1. L12 PtCo₃, lattice parameters set to PtCu₃ values: WC DOS within ~0.2 eV of E_F 1.232 states/eV per atom, ⟨v_F⟩ 3.194 10⁵ m/s, DOS spin polarization near E_F -70.07 %, largest atomic spin magnetic moment 1.822 Bohr magnetons
2. PdGe3P4 (I-42m): SCAN DOS within ~0.2 eV of E_F 0.036 states/eV per atom